{"compound": "In4S4TeSe", "space_group": "Imm2, orthorhombic", "system": "+1.5% [010]/[001] shear strain", "method": "r2SCAN", "remark": "without LO-TO splitting", "ω_max(Γ) [cm⁻¹]": 346}